HSE06 on r2SCAN geometries predicts that a Zn atom (neighbours O at 1.91, 2.10, 2.13, 2.16 and 2.18 Å; nearest metal Ga at 2.81 Å; 2.59 Å from the defect) at interstitial H (charge 0; as H on metal; nearest metals Zn at 2.0 Å, Ga at 2.3 Å, Ga at 2.5 Å, Zn at 2.6 Å and Zn at 2.7 Å) in amorphous InGaZnO4 (remark: a learned potential made the glass; the structure isn't a minimum in HSE06; this form is never the stable one in HSE06) has a s-orbital spin population in the atom's PAW sphere of -0.002 electrons, a p spin population ρ_p inside the atom's PAW sphere of -0.002 electrons and a local d spin magnetization in the PAW sphere of 0.003 electrons. HSE06 on r2SCAN geometries predicts that a Zn atom (neighbours O at 1.99, 2.03, 2.21 and 2.42 Å; H at 1.82 Å; nearest metal Ga at 3.00 Å; 1.82 Å from the defect) at an O vacancy holding one H (charge 0; as H on metal; the missing O was bonded to 2 Ga and 1 Zn; nearest metals Ga at 1.9 Å, Ga at 2.0 Å, Zn at 2.3 Å, Ga at 3.2 Å and Ga at 3.3 Å) in amorphous Ga-Zn mixed oxide with a molar Ga-to-Zn ratio of 5:1 (remark: a learned potential made the glass; it may ionize in a larger cell; this form is never the stable one in HSE06) has a s-orbital spin population in the atom's PAW sphere of 0.006 electrons, a p spin population ρ_p inside the atom's PAW sphere of 0.006 electrons and a local d spin magnetization in the PAW sphere of 0.003 electrons. r2SCAN meta-GGA predicts that an In atom (neighbours O at 2.08, 2.09, 2.13, 2.24 and 2.27 Å; nearest metal Ga at 2.99 Å; 2.59 Å from the defect) at an O vacancy (charge +1; the missing O was bonded to 3 In and 1 Ga; nearest metals Ga at 1.8 Å, In at 2.4 Å, In at 2.5 Å, In at 2.6 Å and Zn at 3.0 Å) in amorphous indium gallium zinc oxide with an atomic ratio of In:Ga:Zn = 1:3:2 (remark: a learned potential made the glass; this form is never the stable one in HSE06) has a s-orbital spin population in the atom's PAW sphere of 0.004 electrons, a p spin population ρ_p inside the atom's PAW sphere of 0.000 electrons and a local d spin magnetization in the PAW sphere of 0.001 electrons. LAK on r2SCAN geometries predicts that a Ga atom (neighbours O at 1.82, 1.85, 1.86 and 1.91 Å; nearest metal Ga at 3.01 Å; 4.0 Å from the defect) at an O vacancy holding one H (charge 0; as H on metal; the missing O was bonded to 3 Ga; nearest metals Ga at 1.8 Å, Ga at 2.0 Å, Ga at 2.6 Å, Ga at 2.7 Å and Ga at 3.0 Å) in amorphous Ga₂O₃ (remark: a learned potential made the glass; it may ionize in a larger cell; this form is never the stable one in HSE06) has a s-orbital spin population in the atom's PAW sphere of 0.005 electrons, a p spin population ρ_p inside the atom's PAW sphere of -0.001 electrons and a local d spin magnetization in the PAW sphere of 0.000 electrons.